{"compound": "Mn2(TeO3)Br2", "space_group": "P21/m, no. 11", "method": "r²SCAN+U+rVV10", "magnetization M [Bohr magnetons per atom]": 0.0}
{"compound": "NaSr3FeO6", "space_group": "R-3c, no. 167", "method": "r²SCAN+U", "magnetization M [Bohr magnetons per atom]": 0.0}